Calculated properties

Formula; Symmetry; System; Functional; Remark; Result
intermetallic Zr4AuAg; P4/mmm, tetragonal; -; hybrid DFT (HSE06); doubtful: it includes the strain energy of another functional's geometry; ΔEf -0.28 eV/atom
intermetallic Ti2Ir2Sn; P4/mbm, tetragonal; neutral Sn vacancy defect (VSn), 30-atom cell, from the pure elements; hybrid DFT (HSE06); doubtful: it includes the strain energy of another functional's geometry; E_form 2.74 eV
AgCu2I4 (silver copper iodide); I-4, tetragonal; neutral Ag on the Cu site (AgCu) (site 2 of 2), 35-atom cell; DFT (r2SCAN); -; "mean outward displacement of first-shell atoms from the defect site 0.213 Å; maximum host-atom displacement Δr_max 0.216 Å"
ordered Cs0.25Li0.75Ta0.25Nb0.75S3; R-3, rhombohedral; -; TM; doubtful: it includes the strain energy of another functional's geometry; CsLi3Ta4S12–CsLi3Nb4S12 mixing energy (Im-3 endmembers as reference) -0.136 meV/atom
CsRbPtC2 (cesium rubidium platinum carbide); P3m1, trigonal; (11-20)-oriented surface, 11.0 Å film; MACE-MPA-0 (machine-learned potential); -; surface formation energy 0.28 J/m²
intermetallic Fe3InSnPb; Amm2, orthorhombic; -; DFT-PBEsol; -; "average DOS within approximately ±0.4 eV of the Fermi level 0.683 states/eV per atom; spin polarisation near the Fermi level -35.46 %; shear modulus (VRH average) 56.09 GPa; Young's modulus E in the Hill approximation 141.5 GPa; maximum atom-resolved spin moment 1.975 μ_B; Fe3InSn2–Fe3InPb2 mixing energy (P6/mmm endmembers as reference) 3.435 meV/atom"
intermetallic IrRhNiAl3; P3m1, trigonal; neutral Rh vacancy defect (VRh), 36-atom cell; DFT (r2SCAN); -; "mean outward displacement of first-shell atoms from the defect site -0.081 Å; maximum host-atom displacement Δr_max 0.104 Å"
intermetallic Sr5Pd2Sn; Fmmm, orthorhombic; neutral Sr vacancy defect (VSr) (3-fold site), 32-atom cell; HISS; -; average DOS within approximately ±0.4 eV of the Fermi level 0.437 states/eV per atom
intermetallic Ru2Ir; P-3m1, trigonal; (10-10)-oriented surface, 4.7 Å film; DFT (r2SCAN); doubtful; average DOS within approximately ±0.2 eV of the Fermi level 1.266 states/eV per atom
Fe2Pt; -; (001) film, about 11 Å thick; DFT (r2SCAN); -; net magnetic moment μ 2.21 Bohr magnetons per atom
intermetallic PdHg; P2_13, cubic; (001)-oriented surface, 5.2 Å film; DFT (r2SCAN); doubtful; average DOS within approximately ±0.2 eV of the Fermi level 0.353 states/eV per atom
intermetallic Ba2Pt2In; C2/c, monoclinic; (010)-oriented surface, 9.3 Å film; MACE-MPA-0 (machine-learned potential); -; surface formation energy 0.59 J/m²
InAl2N3; Imm2; neutral N vacancy (next to 2 Al), 54-atom cell; DD-r2SCANH; -; "calculated widest band gap in the vicinity of the Fermi level 1.763 eV; calculated E_LUMO − E_HOMO 1.226 eV; net magnetic moment of the simulation cell (spin only) 1 μ_B; maximum atom-resolved spin moment 0.049 μ_B"
intermetallic MgZrZn2; P4/mmm, tetragonal; (110)-oriented surface, 10.9 Å film; DFT (LDA); doubtful: it includes the strain energy of another functional's geometry; surface formation energy 1.43 J/m²
Ni2GaSi (nickel gallium silicide); P4/mmm, tetragonal; Ni-site Co (CoNi), 1 in 16; DFT-PBEsol; -; average DOS within approximately ±0.4 eV of the Fermi level 0.304 states/eV per atom
intermetallic Fe2Pd9Bi; P4/mmm, tetragonal; Pd-site Cu (CuPd) (site 2 of 4), 1 in 18; DFT (r2SCAN); -; "average DOS within approximately ±0.4 eV of the Fermi level 0.631 states/eV per atom; spin polarisation near the Fermi level -45.44 %; net magnetic moment of the simulation cell (spin only) 18.03 μ_B; maximum atom-resolved spin moment 3.538 μ_B"